Simulation summary

With PBEsol, we obtain for Ta3Mo2CN4 (P3m1) a formation enthalpy of -0.90 eV atom⁻¹.

Calculations on Sc4AsP3S8Se8 (C2) with r2SCAN yield a formation enthalpy of -0.87 eV atom⁻¹.

With PBEsol, we obtain for VMnAl$_{2}$ (P4/mmm) (-3% isotropic strain within the (001) plane) a DOS within ~0.2 eV of E$_{F}$ of 0.714 states/eV per atom, a Fermi-surface average of v$_{F}$ of 3.210 10⁵ m/s, a DOS spin polarization near E$_{F}$ of -1.60 %, a highest spin magnetic moment among all atomic sites of 2.365 μB, a MCA energy (positive for easy-axis anisotropy) of 0.060 meV atom⁻¹ and a MAE density (easy axis if positive) of 0.734 MJ/m³.

Calculations on WAu$_{5}$ (P$\bar{6}$2m) (+2.4% isotropic strain within the (0001) plane) with r2SCAN (remark: doubtful: two programs disagree under PBEsol) yield a total energy per atom referenced to zero strain of 15.07 meV atom⁻¹.

With PBEsol, we obtain for Al$_{2}$Te$_{3}$ (I4$_{1}$md) a stiffness matrix element C13 of 6.26 GPa, a stiffness matrix element C33 of 27.74 GPa, a stiffness matrix element C44 of 13.25 GPa, a Poisson's ratio (Hill) of 0.265, a polycrystalline longitudinal elastic wave velocity v$_{l}$ of 2.777 km/s and a transverse elastic wave velocity in the polycrystal of 1.571 km/s.

Calculations on RbFe2F5 (Imma) with PBE+U yield a formation enthalpy of -2.67 eV atom⁻¹.

Calculations on Co$_{2}$Pt$_{2}$PdNi (P4mm) with PBEsol yield an average volume per atom of 12.8 Å3/atom.

With HSE06+BSE, we obtain for SrMgO4 (C2) (+1% biaxial strain in the (100) plane) a binding energy E$_{b}$ of the lowest-energy direct exciton of 2.263 eV, a lowest optically allowed excitonic transition energy of 4.658 eV, an onset energy of strong light absorption (abs. coeff. 10/μm) of 4.588 eV, a reflectivity R(λ = 589 nm) of 9.003 % and a refractive index at 589 nm of 1.857.

With optPBE-vdW, we obtain for TaMoAsP (Imm2) a formation enthalpy of -0.53 eV atom⁻¹.

With PBEsol+D3(BJ), we obtain for LiNa$_{2}$F$_{6}$ (P321) a DOS within ~0.2 eV of E$_{F}$ of 1.771 states/eV per atom.

With r2SCAN, we obtain for FeCoB2 (Amm2) (remark: doubtful) a theoretical electronic band gap of 0.00 eV.

Calculations on C$_{6}$H$_{2}$F$_{4}$O$_{2}$ (P2$_{1}$/c) (+3% isotropic strain within the (010) plane) with MS1 yield a theoretical electronic band gap of 3.46 eV.

Calculations on CsRb2Ag3As2 (R-3m) (-4.5% biaxial strain in the (0001) plane, other dimensions held) with PBEsol yield a hole conductivity effective mass (directional harmonic mean) of 0.341 m_0, a total energy per atom referenced to zero strain of 23.97 meV atom⁻¹ and a mean in-plane stress σ$_{∥}$ (positive = tensile) of -3.191 GPa.

Calculations on Sr$_{3}$WS$_{6}$ (C2/m) with CAM-B3LYP yield an onset energy of strong light absorption (abs. coeff. 10/μm) of 3.917 eV, a reflectivity R(λ = 589 nm) of 19.35 %, a refractive index at 589 nm of 2.571, an extinction coefficient at 589 nm of 0.000, a refractive index at 193 nm of 1.620 and an extinction coefficient at 193 nm of 0.128.

With r2SCAN, we obtain for BaCoCu2 (R-3m) a formation enthalpy of 0.15 eV atom⁻¹.

With PBEsol, we obtain for CdPb$_{4}$Se$_{3}$Te$_{2}$ (Cm) a B$_{0}$ of 52 GPa.